Simulation summary

We ran r2SCAN+rVV10 with HSE06 band edges on hexagonal BN(0001) covered by tetragonal Hf3Te2(001) (remark: this method failed a lab check: a barrier's change between two metals on one substrate) and found that its Schottky barrier height for electrons is 2.83 eV and its Schottky barrier height for holes is 2.69 eV. When tetragonal GeO2(110) covered by cubic VH2(110) is calculated with r2SCAN+rVV10 with HSE06 band edges (remark: this method failed a lab check: a barrier's change between two metals on one substrate), the Schottky barrier height for electrons is 0.748 eV and the Schottky barrier height for holes is 3.00 eV. We ran r2SCAN+rVV10 with HSE06 band edges on single-layer α-In2Se3 (octahedral In down)/Sc(0001) (remark: the sheet didn't stay whole; this method failed a lab check: a barrier's change between two contacts, against spectra) and found that its Schottky barrier height for electrons is -0.00807 eV and its Schottky barrier height for holes is 1.55 eV. When orthorhombic Rb2PtS2(001) covered by inverse perovskite Ti3AlN(100) is calculated with r2SCAN+rVV10 with HSE06 band edges (remark: this method failed a lab check: a barrier's change between two metals on one substrate), the Schottky barrier height for electrons is 1.84 eV and the Schottky barrier height for holes is 0.567 eV. When P6422 TaSi2(0001) on F-43m CdSe(110) is calculated with r2SCAN+rVV10 with HSE06 band edges (remark: this method failed a lab check: a barrier's change between two metals on one substrate), the Schottky barrier height for electrons is -0.0843 eV and the Schottky barrier height for holes is 1.47 eV. We ran r2SCAN+rVV10 with HSE06 band edges on orthorhombic Ca2SnO4(010) covered by tetragonal TaO2(100) (remark: this method failed a lab check: a barrier's change between two metals on one substrate) and found that its Schottky barrier height for electrons is 0.296 eV and its Schottky barrier height for holes is 4.18 eV. We ran r2SCAN with hybrid band edges on the 4H-SiC/Hf2Nb2O9 interface (remark: a learned potential made the glass; this method failed a lab check: barrier for electrons) and found that its ΔEc (insulator relative to the semiconductor) is 0.100 eV. When cubic LiBr(100) covered by rutile-type RuO2(110) is calculated with r2SCAN+rVV10 with HSE06 band edges (remark: this method failed a lab check: a barrier's change between two metals on one substrate), the Schottky barrier height for electrons is 4.34 eV and the Schottky barrier height for holes is 1.80 eV. When Im-3m Nb(110) on I41/a SrZnF4(101) is calculated with r2SCAN+rVV10 with HSE06 band edges (remark: this method failed a lab check: a barrier's change between two metals on one substrate), the Schottky barrier height for electrons is 1.23 eV and the Schottky barrier height for holes is 6.43 eV. When P4/mmm MnIr(112) on Cmcm Ta3N5(001) is calculated with r2SCAN+rVV10 with HSE06 band edges (remark: this method failed a lab check: a barrier's change between two metals on one substrate), the Schottky barrier height for electrons is 0.576 eV and the Schottky barrier height for holes is 1.66 eV. When Co(0001) bonded to BaO(110) is calculated with r2SCAN+rVV10 with HSE06 band edges, the Schottky barrier height for electrons is 0.242 eV. We ran r2SCAN+rVV10 with HSE06 band edges on rhombohedral Ba2NF(0001) covered by tetragonal MoSi2(110) (remark: this method failed a lab check: a barrier's change between two metals on one substrate) and found that its Schottky barrier height for electrons is 1.24 eV and its Schottky barrier height for holes is 0.602 eV. We ran r2SCAN+rVV10 with HSE06 band edges on monoclinic Ta2O5(100) covered by monoclinic TaTe2(20-1) (remark: this method failed a lab check: a barrier's change between two metals on one substrate) and found that its Schottky barrier height for electrons is 0.937 eV and its Schottky barrier height for holes is 3.75 eV. When rhombohedral LaCuO2(11-20) covered by face-centered cubic Al(111), lattice match 4 is calculated with r2SCAN+rVV10 with HSE06 band edges (remark: this method failed a lab check: a barrier's change between two metals on one substrate), the Schottky barrier height for electrons is 1.17 eV and the Schottky barrier height for holes is 2.64 eV. When cubic ZrO2(110) covered by face-centered cubic Au(110) is calculated with r2SCAN+rVV10 with HSE06 band edges (remark: this method failed a lab check: a barrier's change between two metals on one substrate), the Schottky barrier height for electrons is 2.12 eV and the Schottky barrier height for holes is 2.87 eV. Experimentally, Au on ZrO2 has a Schottky barrier for electrons of 3.5 eV (ALD film on (100) Si, internal photoemission). We ran r2SCAN+rVV10 with HSE06 band edges on orthorhombic YF3(010) covered by hexagonal Sm(0001) (remark: this method failed a lab check: a barrier's change between two metals on one substrate; 4f levels left out) and found that its Schottky barrier height for electrons is 2.43 eV and its Schottky barrier height for holes is 7.89 eV. We ran r2SCAN+rVV10 with HSE06 band edges on orthorhombic MoO3(100) covered by face-centered cubic Th(111) (remark: this method failed a lab check: a barrier's change between two metals on one substrate) and found that its Schottky barrier height for electrons is 0.118 eV and its Schottky barrier height for holes is 3.09 eV. We ran r2SCAN+rVV10 with HSE06 band edges on R-3c LaCuO3(01-12) on P212121 BaSiO3(001) (remark: this method failed a lab check: a barrier's change between two metals on one substrate) and found that its Schottky barrier height for electrons is 4.88 eV and its Schottky barrier height for holes is 1.58 eV. We ran r2SCAN+rVV10 with HSE06 band edges on monoclinic AlNbO4(20-1) covered by face-centered cubic Al(111), lattice match 4 (remark: this method failed a lab check: a barrier's change between two metals on one substrate) and found that its Schottky barrier height for electrons is 1.78 eV and its Schottky barrier height for holes is 3.33 eV. We ran r2SCAN+rVV10 with HSE06 band edges on R-3m HgIn(11-20) on Cmce KO(010) (remark: this method failed a lab check: a barrier's change between two metals on one substrate) and found that its Schottky barrier height for electrons is 2.32 eV and its Schottky barrier height for holes is 1.92 eV. When Pm-3m TiIr3(110) on I-42d CuGaSe2(110) is calculated with r2SCAN+rVV10 with HSE06 band edges (remark: this method failed a lab check: a barrier's change between two metals on one substrate), the Schottky barrier height for electrons is 0.508 eV and the Schottky barrier height for holes is 0.856 eV. When cubic CdTe(110) covered by orthorhombic HfSi2(010) is calculated with r2SCAN+rVV10 with HSE06 band edges (remark: this method failed a lab check: a barrier's change between two metals on one substrate), the Schottky barrier height for electrons is 0.286 eV and the Schottky barrier height for holes is 1.01 eV. When cubic CdSe(110) covered by monoclinic CuAl(11-2) is calculated with r2SCAN+rVV10 with HSE06 band edges (remark: this method failed a lab check: a barrier's change between two metals on one substrate), the Schottky barrier height for electrons is -0.0583 eV and the Schottky barrier height for holes is 1.45 eV. When cubic BP(110) covered by cubic Ir(110) is calculated with r2SCAN+rVV10 with HSE06 band edges (remark: this method failed a lab check: a barrier's change between two metals on one substrate), the Schottky barrier height for electrons is 1.37 eV and the Schottky barrier height for holes is 0.581 eV. We ran r2SCAN+rVV10 with HSE06 band edges on single-layer SnSe/Ta(110) (remark: the sheet didn't stay whole; this method failed a lab check: a barrier's change between two contacts, against spectra) and found that its Schottky barrier height for electrons is 0.736 eV and its Schottky barrier height for holes is 0.809 eV. When the GaN/BaO interface is calculated with r2SCAN with hybrid band edges (remark: a learned potential made the glass; this method failed a lab check: barrier for electrons), the ΔEc (insulator relative to the semiconductor) is 0.654 eV. We ran r2SCAN+rVV10 with HSE06 band edges on In(101) bonded to LiF(001) and found that its Schottky barrier height for electrons is 5.89 eV. We ran r2SCAN+rVV10 with HSE06 band edges on trigonal CaZn2As2(0001) covered by hexagonal Sr(0001), lattice match 3 (remark: this method failed a lab check: a barrier's change between two metals on one substrate) and found that its Schottky barrier height for electrons is 0.676 eV and its Schottky barrier height for holes is 0.537 eV. We ran r2SCAN+rVV10 with HSE06 band edges on Fm-3m Au(110) on I-42d CdGeAs2(110) (remark: this method failed a lab check: a barrier's change between two metals on one substrate) and found that its Schottky barrier height for electrons is 0.0765 eV and its Schottky barrier height for holes is 0.377 eV. When zinc-blende BN(110) covered by hexagonal Ti2AlC(0001) is calculated with r2SCAN+rVV10 with HSE06 band edges (remark: this method failed a lab check: a barrier's change between two metals on one substrate), the Schottky barrier height for electrons is 3.21 eV and the Schottky barrier height for holes is 2.58 eV. We ran r2SCAN with HSE06 band edges on Tb on GaP(110) (remark: this method failed a lab check: a barrier's change between two contacts on one III–V crystal; this method failed a lab check: a barrier's change between two nitrides or other such compounds on Si or Ge; 4f levels left out) and found that its Schottky barrier height for electrons is 1.16 eV and its Schottky barrier height for holes is 1.08 eV. We ran r2SCAN+rVV10 with HSE06 band edges on rhombohedral RbLuS2(10-14) covered by cubic FeCo(110) (remark: this method failed a lab check: a barrier's change between two metals on one substrate) and found that its Schottky barrier height for electrons is 0.735 eV and its Schottky barrier height for holes is 2.50 eV.